hybrid DFT (HSE06) predicts that monoclinic CdLa2O9Ti2Zn in P21/c, No. 14 has an electronic dielectric constant of 4.90, a lowest zone-centre optical mode frequency of 49 cm-1 and a highest Γ-point phonon frequency including LO–TO splitting of 761 cm-1. hybrid DFT (HSE06) gives triclinic As4Br2Cl4F7K3O in P1, No. 1 an electronic dielectric constant of 2.51, a lowest zone-centre optical mode frequency of 20 cm-1 and a highest Γ-point phonon frequency including LO–TO splitting of 797 cm-1. r2SCAN+U gives triclinic MoO6W in P-1, No. 2 an electronic dielectric constant of 5.38, a lowest zone-centre optical mode frequency of 41 cm-1 and a highest Γ-point phonon frequency including LO–TO splitting of 1051 cm-1. HSE06, on the structure from r2SCAN predicts that TiTaVO6 in P42nm has an electronic dielectric constant of 5.45. DFT (r2SCAN) predicts that monoclinic BiIn3Pb2S8 in C2/m, No. 12 has an electronic dielectric constant of 9.42, a minimum optical vibrational frequency of 23 cm-1, a highest Γ-point phonon frequency including LO–TO splitting of 303 cm-1, a maximum principal refractive index n_max of 3.20 and an average transverse effective charge of indium of 4.25 e. r2SCANh predicts that monoclinic Ga2Se3 has an electronic dielectric constant of 6.56, a lowest zone-centre optical mode frequency of 56 cm-1 and a highest Γ-point phonon frequency including LO–TO splitting of 304 cm-1. In the lab, Ga2Se3 (phase not stated) shows an electronic permittivity of 8.9. DFT (r2SCAN) predicts that monoclinic O29Sc6Si10 in C2, No. 5 has an electronic dielectric constant of 3.13, a lowest zone-centre optical mode frequency of 46 cm-1 and a highest Γ-point phonon frequency including LO–TO splitting of 1221 cm-1. HSE06, on the structure from r2SCAN+U predicts that ThVO3 in Pnma has an electronic dielectric constant of 5.10. DFT (r2SCAN) predicts that InSb2Se4I in C2/m has an electronic dielectric constant of 11.14, a lowest zone-centre optical mode frequency of 32 cm-1, a highest Γ-point phonon frequency including LO–TO splitting of 203 cm-1 and a mean polar phonon frequency of 44 cm-1. DFT (r2SCAN) gives cubic BiLiSe2 in Fd-3m, No. 227 an electronic dielectric constant of 10.45, a lowest zone-centre optical mode frequency of 38 cm-1, a highest Γ-point phonon frequency including LO–TO splitting of 255 cm-1 and a mean polar phonon frequency of 58 cm-1. DFT (r2SCAN) gives rhombohedral ErLiSe2 in R-3m, No. 166 an electronic dielectric constant of 6.03, a lowest zone-centre optical mode frequency of 119 cm-1, a highest Γ-point phonon frequency including LO–TO splitting of 319 cm-1 and a mean polar phonon frequency of 145 cm-1. r2SCANh gives tetragonal GeO4W in P-421m, No. 113 an electronic dielectric constant of 6.38, a lowest zone-centre optical mode frequency of 42 cm-1 and a highest Γ-point phonon frequency including LO–TO splitting of 992 cm-1. DFT (r2SCAN) predicts that monoclinic O4SeZr in P21/m, No. 11 has an electronic dielectric constant of 3.96. r2SCANh predicts that orthorhombic As4CdZn in F222, No. 22 has an electronic dielectric constant of 12.05, a lowest zone-centre optical mode frequency of 51 cm-1 and a highest Γ-point phonon frequency including LO–TO splitting of 269 cm-1. DFT (r2SCAN) predicts that rhombohedral INaO3 in R3c, No. 161 has an electronic dielectric constant of 3.36, a lowest zone-centre optical mode frequency of 93 cm-1, a highest Γ-point phonon frequency including LO–TO splitting of 817 cm-1 and a mean polar phonon frequency of 175 cm-1. hybrid DFT (HSE06) gives CaMoO4 in I41/amd an electronic dielectric constant of 3.06, a lowest zone-centre optical mode frequency of 83 cm-1 and a highest Γ-point phonon frequency including LO–TO splitting of 973 cm-1. DFT (r2SCAN) gives trigonal AsCaLiO4 in P31c, No. 159 an electronic dielectric constant of 2.88, a lowest zone-centre optical mode frequency of 61 cm-1, a highest Γ-point phonon frequency including LO–TO splitting of 919 cm-1 and a mean polar phonon frequency of 115 cm-1. r2SCAN+U predicts that monoclinic Cu2MgO4Ti in C2/m, No. 12 has an electronic dielectric constant of 5.74, a lowest zone-centre optical mode frequency of 81 cm-1, a highest Γ-point phonon frequency including LO–TO splitting of 768 cm-1, a wavenumber of the lowest infrared-active vibration of 106 cm-1 and a static birefringence of 3.65. HSEsol gives orthorhombic Cd4SSe3 in Pmn21, No. 31 an electronic dielectric constant of 5.89, a lowest zone-centre optical mode frequency of 36 cm-1 and a highest Γ-point phonon frequency including LO–TO splitting of 289 cm-1. r2SCANh gives BiTaO4 in C2/c an electronic dielectric constant of 5.43, a lowest zone-centre optical mode frequency of 68 cm-1 and a highest Γ-point phonon frequency including LO–TO splitting of 788 cm-1. r2SCAN0 predicts that orthorhombic CaCd2O6 in Pbca, No. 61 has an electronic dielectric constant of 3.16, a lowest zone-centre optical mode frequency of 47 cm-1 and a highest Γ-point phonon frequency including LO–TO splitting of 973 cm-1. DFT (r2SCAN) predicts that trigonal Al7N8Y in P3m1, No. 156 has an electronic dielectric constant of 4.61, a lowest zone-centre optical mode frequency of 161 cm-1 and a highest Γ-point phonon frequency including LO–TO splitting of 872 cm-1. DFT (r2SCAN) gives monoclinic Be2La2O5 in C2/c, No. 15 an electronic dielectric constant of 4.23, a lowest zone-centre optical mode frequency of 56 cm-1, a highest Γ-point phonon frequency including LO–TO splitting of 909 cm-1 and a mean polar phonon frequency of 76 cm-1. r2SCAN+U predicts that WO3 in Cc has an electronic dielectric constant of 4.32, a minimum optical vibrational frequency of 51 cm-1, a highest Γ-point phonon frequency including LO–TO splitting of 1006 cm-1, a maximum principal refractive index n_max of 2.08 and a max. principal BEC of W of 12.50 e. As measured, WO3 (P21/c) has an electronic permittivity of 5 (300 K). r2SCAN0 predicts that Rb2HfO3 in Cmce has an electronic dielectric constant of 2.58, a lowest zone-centre optical mode frequency of 10 cm-1 and a highest Γ-point phonon frequency including LO–TO splitting of 878 cm-1. DFT (r2SCAN) gives orthorhombic B3CaO7Y in Cmm2, No. 35 an electronic dielectric constant of 3.29, a lowest zone-centre optical mode frequency of 135 cm-1 and a highest Γ-point phonon frequency including LO–TO splitting of 1339 cm-1. HSE06, on the structure from r2SCAN+U predicts that monoclinic FeNbO4 in P21/c, No. 14 has an electronic dielectric constant of 5.80. DFT (r2SCAN) gives Sc2O3 in Amm2 an electronic dielectric constant of 3.82, a lowest zone-centre optical mode frequency of 204 cm-1, a highest Γ-point phonon frequency including LO–TO splitting of 783 cm-1 and a mean polar phonon frequency of 336 cm-1. In the lab, Sc2O3 (Ia-3) shows an electronic permittivity of 3.96 (square of refractive index). r2SCANh gives cubic AlO12Re3 in Ia-3, No. 206 an electronic dielectric constant of 2.37, a lowest zone-centre optical mode frequency of -44 cm-1 and a highest Γ-point phonon frequency including LO–TO splitting of 1082 cm-1. HSE06, on the structure from r2SCAN predicts that monoclinic BCuF5 in P21/c, No. 14 has an electronic dielectric constant of 1.95. r2SCAN0 gives SrSc4Si5O17 in P21/m an electronic dielectric constant of 2.97, a lowest zone-centre optical mode frequency of 50 cm-1 and a highest Γ-point phonon frequency including LO–TO splitting of 1243 cm-1. r2SCAN+U predicts that monoclinic O7Ta2Ti in C2/m, No. 12 has an electronic dielectric constant of 4.68, a minimum optical vibrational frequency of -382 cm-1, a highest Γ-point phonon frequency including LO–TO splitting of 1053 cm-1, a maximum principal refractive index n_max of 2.21 and a max. principal BEC of Ti of 10.40 e.